First-principles data

Calculations on an In atom (bonded to 5 O; 3.81 Å from the defect) at an O vacancy holding one H (charge -1; as H on metal; the missing O was bonded to 3 In; nearest metals In at 1.6 Å, In at 1.9 Å, In at 2.1 Å, Zn at 3.0 Å and Zn at 3.3 Å) in InGaZnO4 in a low-density amorphous state at 4.75 g/cm³ with DFT-r2SCAN (remark: such values missed their lab check, which had only other elements; a learned potential made the glass; it may ionize in a larger cell; metals trap two of the electrons, and in HSE06 such forms are almost never as stable as charge +1) yield a quadrupole coupling C_Q of ¹¹⁵In of 463 MHz and a field-gradient asymmetry η of 0.89.
With DFT-r2SCAN, we obtain for an In atom (bonded to 5 O; 3.56 Å from the defect) at interstitial H (charge -1; as H on metal; nearest metals In at 1.8 Å, In at 2.1 Å, Ga at 2.9 Å, In at 3.6 Å and In at 3.7 Å) in amorphous indium gallium zinc oxide with an atomic ratio of In:Ga:Zn = 10:1:1 (remark: such values missed their lab check, which had only other elements; a learned potential made the glass; usually not the lowest form at this charge) a quadrupole coupling C_Q of ¹¹⁵In of 249 MHz and a field-gradient asymmetry η of 0.57.
Calculations on an In atom (bonded to 6 O at 2.08 to 2.43 Å) in amorphous indium gallium zinc oxide with an atomic ratio of In:Ga:Zn = 2:1:3 (defect-free, melt-quenched sample 1) with HSE06 on r2SCAN geometries (remark: such values missed their lab check, which had only other elements; a learned potential made the glass) yield a quadrupole coupling C_Q of ¹¹⁵In of -227 MHz.
With HSE06 on r2SCAN geometries, we obtain for an In atom (bonded to 6 O at 2.11 to 2.36 Å) in amorphous In-Ga-Zn oxide (In:Ga:Zn = 3:1:1) (defect-free, quenched sample 1) (remark: such values missed their lab check, which had only other elements; a learned potential made the glass) a quadrupole coupling C_Q of ¹¹⁵In of 180 MHz.
Calculations on an In atom (with a share of the trapped electrons; neighbours O at 2.07, 2.13, 2.27 and 2.34 Å; nearest metal In at 2.97 Å; 1.72 Å from the defect) at an O vacancy (charge 0; the missing O was bonded to 4 In; nearest metals In at 1.7 Å, In at 2.1 Å, In at 2.2 Å, In at 2.4 Å and Ga at 3.4 Å) in amorphous indium gallium zinc oxide with an atomic ratio of In:Ga:Zn = 3:1:2 with DFT-r2SCAN (remark: such values missed their lab check, which had only other elements; a learned potential made the glass; includes a lasting rearrangement of the glass; the sign means little, as η is near 1) yield a quadrupole coupling C_Q of ¹¹⁵In of -294 MHz and a field-gradient asymmetry η of 0.96.
With DFT-r2SCAN, we obtain for an In atom (bonded to 5 O; 3.89 Å from the defect) at an O vacancy holding two H (charge +2; as one H on metal and a hydroxyl; the missing O was bonded to 2 In and 1 Zn; nearest metals In at 2.0 Å, In at 2.1 Å, Zn at 2.3 Å, In at 3.2 Å and Zn at 3.3 Å) in amorphous indium gallium zinc oxide with an atomic ratio of In:Ga:Zn = 5:1:3 (remark: such values missed their lab check, which had only other elements; a learned potential made the glass) a quadrupole coupling C_Q of ¹¹⁵In of 153 MHz and a field-gradient asymmetry η of 0.63.
Calculations on an In atom (bonded to 6 O; 3.68 Å from the defect) at an O vacancy (charge +2; the missing O was bonded to 2 In, 1 Ga and 1 Zn; nearest metals Zn at 2.2 Å, Ga at 2.4 Å, In at 2.4 Å, In at 2.6 Å and Zn at 3.5 Å) in amorphous In-Ga-Zn oxide (In:Ga:Zn = 2:1:1) with DFT-r2SCAN (remark: such values missed their lab check, which had only other elements; a learned potential made the glass) yield a quadrupole coupling C_Q of ¹¹⁵In of 175 MHz and a field-gradient asymmetry η of 0.76.
Calculations on an In atom (bonded to 6 O; 2.66 Å from the defect) at an O vacancy holding two H (charge +2; as one H on metal and a hydroxyl; the missing O was bonded to 1 In and 2 Ga; nearest metals In at 1.8 Å, Ga at 1.8 Å, Ga at 2.7 Å, Ga at 2.9 Å and Ga at 3.5 Å) in a-In-Ga-O (cation ratio In:Ga = 3:1) with LAK on r2SCAN geometries (remark: such values missed their lab check, which had only other elements; a learned potential made the glass) yield a quadrupole coupling C_Q of ¹¹⁵In of 137 MHz.